First-principles data

Q: What does r²SCAN give for an O atom (bonded to 2 Ga and 1 Zn; 2.81 Å from the defect) at an O vacancy holding two H (charge +2; as one H on metal and a hydroxyl; the missing O was bonded to 1 In, 1 Ga and 2 Zn; nearest metals Ga at 1.9 Å, Zn at 2.1 Å, Zn at 2.5 Å, In at 2.6 Å and Ga at 3.5 Å) in a-InGaZnO4 cooled at a rate of 3 × 10¹² K/s (remark: such values missed their lab check; a learned potential made the glass; includes a lasting rearrangement of the glass)?
A: The quadrupole coupling C_Q of ¹⁷O is 3.95 MHz and the field-gradient asymmetry η is 0.52.

Q: What does r²SCAN give for C on Si's site next to Ga on Si's site in alpha-quartz SiO2 (P3221) (charge -1, C1 symmetry, local vibrational mode: the 5th highest of 5, in a phonon gap) (remark: may lie within the host's longitudinal optical band)?
A: The angle of the motion from the c axis (for the defect's C) is 61 degrees.